Formula; Space group; System; Method; N(E) within ~0.4 eV of E_F [states/eV per atom]; Spin polarization near the Fermi level [%]; Largest local spin magnetic moment μ_spin [μ_B]; Strain energy per atom [meV/atom]; Mean biaxial stress (tension positive) [GPa]
MgMoF6; P-31c; biaxially strained by -0.8% in the (0001) plane; GGA-PBEsol; 0.509; 99.99; 1.245; 0.119; -0.325